Computed values

Task: estimate the PET-OMat-S (machine-learned potential) result for trigonal CN₄V₂W₃ (P3m1, no. 156).
Answer: volume per atom 9.8 Å³ per atom

Task: estimate the WC result for Mg4Sb5As3 (P1).
Answer: volume per atom 32.2 Å³ per atom